Crystal	System	Method	Hirshfeld charge on Se [e]	Methyl ligand charge (Hirshfeld) [e]	net Hirshfeld charge on the OtBu ligand [e]
gaseous SeMe(OtBu)	name: (tert-butoxo)(methyl)selenium	ωB97X-D3(BJ)	0.11	0.01	-0.12